Q: What does BEEF-vdW on rev-vdW-DF2 geometries give for an ordered monolayer of the phosphonic acid C18H39O3P (R-PO(OH)2 → RPO3H* + ½ H2, R = octadecyl) on unmodified cobalt (0001) (molecules packed at 3.17 per nm², 1 to a cell) (remark: not checked against measurements; uncertain by about 0.2 μB)?
A: The change in the ferromagnetic slab's spin moment on coating is 0.1 μB per molecule.

Task: estimate the rev-vdW-DF2 result for an ordered monolayer of the sulfonic acid C6H6O3S (R-SO3H → RSO3* + ½ H2, R = phenyl) on unmodified nickel (111) (molecules packed at 4.81 per nm², 2 to a cell) (remark: not checked against measurements; uncertain by about 0.2 μB).
Answer: change in the ferromagnetic slab's spin moment on coating 0.3 μB per molecule